First-principles data

Compound, Symmetry, Theory, Average Bader volume of Ba [Å3], Average Bader volume of Ni [Å3], Average Bader volume of Pd [Å3], Average Bader volume of Sb [Å3]
Ba2NiPd3Sb4, P-4m2, r2SCAN meta-GGA, 25.8, 17.0, 22.1, 26.4